Computed values

monoclinic Hf0.5Zr0.5O2, space group P21/c, with Ba on 6.25% and W on 6.25% of cation sites, unstressed, disorder represented by a single Hf14Zr14Ba2W2O64 quasirandom cell by HSE06 on r2SCAN+rVV10 geometries (remark: not checked against measurements) => energy of the highest filled state with respect to the polar Pca2_1 phase's, with the anions as the alignment reference -0.02 eV, conduction-band offset relative to the polar Pca21 phase (anion-aligned) 0.18 eV
bixbyite In2O3 in Ia-3, N on O's site, charge +2, spin 1/2, about C1 symmetry, nucleus: O with 1 N at 1.39 Å and 2 In at 2.21 to 2.48 Å, 1.39 Å from the atom with the most spin by HSE06 hybrid DFT => isotropic hyperfine interaction with the oxygen-17 nucleus -26.6 MHz, axial component of the ¹⁷O hyperfine tensor, (A∥ − A_iso)/2 -46.7 MHz, ¹⁷O nuclear quadrupole coupling e²Qq/h -10.8 MHz, quadrupolar asymmetry parameter η_Q 0.89, N↑ − N↓ in the atom's Voronoi cell 0.256 electrons, PAW-sphere s spin population of the atom 0.005 electrons